DFT results

compound  space group  system  theory  remark  result
NbPtPd4  Cmmm  neutral Pt vacancy, 36-atom cell  DFT (r2SCAN)  -  N(E) within ~0.4 eV of EF 0.623 states/eV per atom
MnCr2TeO8  Cmmm  -  r2SCAN+rVV10  not the ground state  N(E) within ~0.4 eV of EF 0.198 states/eV per atom; highest spin moment of any atom 2.906 μB